Calculated properties

With rev-vdW-DF2, we obtain for the reaction Al(CH3CH(CH2)CH3)I* → AlI* + CH3CH(CH2)CH3* on Al/Cu-terminated η2-CuAl(001) (axes b < c < a) (remark: this method puts whole depositions too far uphill) a surface reaction energy ΔE, each adsorbate in its own cell of -0.17 eV. Calculations on a single Ne atom on a pristine freestanding 1H-MoTe2 monolayer (in its energy well inside the pore) with HSE06-D3(BJ) on r2SCAN+rVV10 geometries yield a magnitude of the strongest oppositely oriented atomic moment, PAW-sphere integration of 1.01 Bohr magnetons, a largest on-site moment in the PAW sphere, magnitude of 1.01 Bohr magnetons and a calculated Γ-point band gap (63-atom sheet supercell) of 1.28 eV. Calculations on a Si atom (bonded to 3 O at 1.64 to 1.67 Å and 1 Si at 2.63 Å; 1.3 Å from the defect's centre; 3.6 Å into the amorphous SiO2 from the interface at the C face (000-1) of 4H-SiC) at an O vacancy (charge 0; 2.5 Å into the amorphous SiO2 from the interface at the C face (000-1) of 4H-SiC) in a stack of SiO2 on 4H-SiC(0001) and (000-1) with HSE06 ΔSCF (remark: atoms' shifts narrowly missed their lab check; one small model of the interface; the frozen core made Si's shifts 12% too large in test molecules) yield a Si 2p core-level shift relative to the same atom in the defect-free structure of -0.85 eV. Calculations on an O vacancy with added NH near the interface of amorphous HfO2 on monolayer WS2 (1.1 Å into the amorphous HfO2 from interface 1) with HISS (remark: one site in one model; the defect moves or rebonds away from this site; a lower structure may be missing; not checked against measurements) yield a passivation reaction energy (negative if exothermic) exchanging atoms with N2 molecules and H2 molecules (Fermi level at mid-gap of monolayer WS2) of 1.13 eV and a passivation reaction energy (negative if exothermic) from NH3, releasing H2 (Fermi level at mid-gap of monolayer WS2) of 2.36 eV.